## (0 1 0) HgBeS<sub>2</sub> surface [Pna2<sub>1</sub>], outermost layer S, subsurface HgBe, from the bulk band edges
HSE results
electron affinity: 3.95 eV